DFT results

r²SCAN+rVV10 predicts that the reaction [C6H4N3]* + MoCl5 → Cl* + [C6H4N3]MoCl4 at a full inhibitor layer of benzotriazole (bound by benzotriazole + NH2* → C6H4N3* + NH3; 3.4 per nm²), less one molecule per cell, on amorphous Si3N4 with 4.3 NH2 and 4.3 NH per nm² (1.16 nm² cell) (remark: one patch of a glass that a learned potential made; the slab has a lower form) has a Bader net atomic charge of the reacting Si at the saddle point of 3.06 e, a Bader net atomic charge of the reacting N at the saddle point of -0.17 e, a Bader net atomic charge of the reacting Mo at the saddle point of 2.12 e and a Bader net atomic charge of the reacting Cl at the saddle point of -0.64 e.
r²SCAN+rVV10 gives the etch step (*O)SiF3 + H2O(g) → *OH + SiF3(OH)(g) (H2O breaking the last Si-O back bond; once the site has reacted with 2 HF) on amorphous SiO2 with 4.1 OH per nm² (at a site where one Si atom starts bonded to F at 1.56, F at 1.57, F at 1.57, O at 1.60 Å, 1.45 nm² cell) (remark: one patch of a glass that a learned potential made; one site of one small amorphous model; the surface is metastable, as it has a lower form) a QTAIM charge of the reacting Si atom in the transition state of 3.38 e and a QTAIM charge of the reacting H atom in the transition state of 0.65 e.